DFT results

compound & symmetry & system & functional & remark & result & measured \\
\hline
LiInTe$_{2}$ & I$\bar{4}$2d, tetragonal & lattice parameters set to LiGaTe$_{2}$ values & PBEsol & - & mean nearest-neighbour distance 2.640 Å; ⟨d⟩ from the In site to its 4 NNs 2.745 Å & - \\
SrAlSiH & P3m1, trigonal & lattice parameters set to SrAlGeH values & r2SCAN & - & mean nearest-neighbour distance 2.118 Å; ⟨d⟩ from the Si site to its 3 NNs 2.491 Å & - \\
NbMoS$_{4}$ & R3m, rhombohedral & uniaxial [1$\bar{1}$00] strain of +1.6%, laterally clamped & PBE+D3(BJ) & - & mean nearest-neighbour distance 2.433 Å; shortest bond length from S to its first coordination sphere 2.415 Å; longest S–neighbour distance in the first coordination sphere 2.462 Å & - \\
Ti2Ni2GeSi3 & Pm & +2% uniaxial strain along [100], other dimensions held & PBE & - & mean nearest-neighbour distance 2.437 Å; shortest bond length from Ni to its first coordination sphere 2.318 Å; longest Ni–neighbour distance in the first coordination sphere 2.522 Å & - \\
WMoSe$_{4}$ & P$\bar{6}$m2, hexagonal & lattice parameters set to WMoS$_{4}$ values & PBE+D3(BJ) & - & mean nearest-neighbour distance 2.495 Å; ⟨d⟩ from the Se site to its 3 NNs 2.495 Å & - \\
YGaO3 & P63cm & on the lattice of ScGaO3 & r2SCAN & - & mean nearest-neighbour distance 1.928 Å; ⟨d⟩ from the Y site to its 7 NNs 2.225 Å & - \\
La$_{3}$YFe$_{4}$O$_{12}$ & Im$\bar{3}$m, cubic & lattice parameters set to La$_{3}$YAl$_{4}$O$_{12}$ values & PBEsol & - & mean nearest-neighbour distance 2.028 Å; ⟨d⟩ from the Fe site to its 6 NNs 1.874 Å & - \\
Ni$_{5}$Te$_{8}$ & P$\bar{3}$m1, trigonal & lattice parameters set to Cr$_{5}$Te$_{8}$ values & PBE & - & mean nearest-neighbour distance 2.597 Å; mean first-shell distance ⟨R⟩ for the Ni site 2.710 Å & - \\
VCrH & Cm & +4.5% biaxial strain in the (001) plane, other dimensions held & PBE & - & mean nearest-neighbour distance 1.828 Å; shortest bond length from Cr to its first coordination sphere 1.799 Å; longest Cr–neighbour distance in the first coordination sphere 1.799 Å & - \\
InGaTe$_{2}$ & I4/mcm, tetragonal & biaxially strained by +3.6% in the (001) plane, cell otherwise fixed & PBEsol & - & mean nearest-neighbour distance 2.834 Å; shortest bond length from Te to its first coordination sphere 2.665 Å; longest Te–neighbour distance in the first coordination sphere 2.665 Å & - \\
face-centered cubic Cu & - & - & PBE & - & mean nearest-neighbour distance 2.571 Å; a-axis length 3.636 Å; ⟨d⟩ from the Cu site to its 12 NNs 2.571 Å & a = 3.61 Å (cubic) \\
ZrTe$_{2}$ & - & two-dimensional crystal, -1.5% in-plane biaxial strain & PBEsol & - & mean nearest-neighbour distance 2.873 Å; geometric thickness (center to center of the outermost atoms) 3.684 Å; shortest bond length from Zr to its first coordination sphere 2.873 Å; longest Zr–neighbour distance in the first coordination sphere 2.873 Å & - \\
BaSnCO & P3m1, trigonal & lattice parameters set to BaGeCO values & PBEsol & - & mean nearest-neighbour distance 2.152 Å; ⟨d⟩ from the Sn site to its 4 NNs 2.091 Å & - \\
La$_{2}$Co$_{3}$ & Cmce, orthorhombic & uniaxial [100] strain of +3%, laterally clamped & PBE & - & mean nearest-neighbour distance 2.671 Å; shortest bond length from Co to its first coordination sphere 2.456 Å; longest Co–neighbour distance in the first coordination sphere 2.465 Å & - \\
Al$_{4}$P$_{3}$As & Cm, monoclinic & uniaxial [010] strain of -3.6%, laterally clamped & r2SCAN & - & mean nearest-neighbour distance 2.347 Å; shortest bond length from As to its first coordination sphere 2.392 Å; longest As–neighbour distance in the first coordination sphere 2.427 Å & - \\
Ta$_{3}$NbO$_{10}$ & Pm, monoclinic & +3% shear deformation between [100] and [010] & PBE & - & mean nearest-neighbour distance 1.900 Å; shortest bond length from O to its first coordination sphere 1.797 Å; longest O–neighbour distance in the first coordination sphere 2.238 Å & - \\
Ge$_{3}$SSe$_{5}$ & P3m1, trigonal & lattice parameters set to Sn$_{3}$SSe$_{5}$ values & rev-vdW-DF2 & - & mean nearest-neighbour distance 2.648 Å; ⟨d⟩ from the Ge site to its 6 NNs 2.653 Å & - \\
ScPS$_{2}$Te$_{2}$ & C2, monoclinic & lattice parameters set to AlPS$_{2}$Te$_{2}$ values & PBE+D3(BJ) & - & mean nearest-neighbour distance 2.275 Å; ⟨d⟩ from the Sc site to its 2 NNs 2.451 Å & - \\
RbTe2O6 & Fd-3m & on the lattice of KTe2O6 & PBE & - & mean nearest-neighbour distance 2.132 Å; ⟨d⟩ from the Rb site to its 6 NNs 3.201 Å & - \\
Rb2LiVS4 & Fddd & on the lattice of Cs2LiVS4 & r2SCAN & - & mean nearest-neighbour distance 2.539 Å; ⟨d⟩ from the Rb site to its 8 NNs 3.697 Å & - \\
AlIn$_{3}$O$_{6}$ & R3, rhombohedral & biaxially strained by -3% in the (10$\bar{1}$0) plane, cell otherwise fixed & PBE & - & mean nearest-neighbour distance 1.970 Å; shortest bond length from In to its first coordination sphere 2.081 Å; longest In–neighbour distance in the first coordination sphere 2.289 Å & - \\
MgSnTa2O8 & Amm2 & on the lattice of MgSnV2O8 & PBE & - & mean nearest-neighbour distance 1.921 Å; ⟨d⟩ from the Ta site to its 6 NNs 1.988 Å & - \\
21R-SiC & - & uniaxial [0001] strain of +1.5%, laterally clamped & PBE & - & mean nearest-neighbour distance 1.900 Å; shortest bond length from C to its first coordination sphere 1.900 Å; longest C–neighbour distance in the first coordination sphere 1.926 Å & - \\
B2NAs & Pm & +1.5% shear strain between [001] and [010] & r2SCAN & - & mean nearest-neighbour distance 1.684 Å; shortest bond length from As to its first coordination sphere 1.930 Å; longest As–neighbour distance in the first coordination sphere 2.288 Å & - \\
NaCsGeF6 & F-43m & on the lattice of NaTlGeF6 & PBEsol & - & mean nearest-neighbour distance 1.998 Å; ⟨d⟩ from the Cs site to its 12 NNs 2.937 Å & - \\
PbZrO$_{3}$ & P4mm, tetragonal & - & PBE & doubtful & mean nearest-neighbour distance 2.141 Å; ⟨d⟩ from the Zr site to its 6 NNs 2.121 Å & - \\
Ba$_{3}$B & P6$_{3}$/mcm, hexagonal & lattice parameters set to Ba$_{3}$C values & PBE+D3(BJ) & - & mean nearest-neighbour distance 2.943 Å; ⟨d⟩ from the B site to its 6 NNs 2.943 Å & - \\
ZnSnF$_{6}$ & Pm, monoclinic & biaxially strained by +2% in the (100) plane, cell otherwise fixed & PBE+D3(BJ) & - & mean nearest-neighbour distance 1.955 Å; shortest bond length from Sn to its first coordination sphere 1.976 Å; longest Sn–neighbour distance in the first coordination sphere 2.120 Å & - \\
PdAuSn$_{8}$ & C222, orthorhombic & +1.12% shear deformation between [001] and [100] & PBE & - & mean nearest-neighbour distance 2.841 Å; shortest bond length from Au to its first coordination sphere 2.902 Å; longest Au–neighbour distance in the first coordination sphere 2.939 Å & - \\
BaCrSb$_{2}$ & I4/mmm, tetragonal & uniaxial [001] strain of +1.5%, laterally clamped & PBE & - & mean nearest-neighbour distance 3.054 Å; shortest bond length from Sb to its first coordination sphere 2.759 Å; longest Sb–neighbour distance in the first coordination sphere 3.118 Å & - \\
TaNb$_{3}$O$_{8}$ & Cmmm, orthorhombic & -1% strain applied along the [001] axis & PBEsol & doubtful: the cell may not be fully relaxed & mean nearest-neighbour distance 2.011 Å; shortest bond length from Nb to its first coordination sphere 2.005 Å; longest Nb–neighbour distance in the first coordination sphere 2.074 Å & - \\
NdOF & R$\bar{3}$m, rhombohedral & lattice parameters set to GdOF values & PBEsol & - & mean nearest-neighbour distance 2.345 Å; ⟨d⟩ from the Nd site to its 8 NNs 2.371 Å & - \\